Within r2SCAN, hexagonal EuNbB4 [P6/mmm] is found to have a V/N of 10.8 Å³/atom.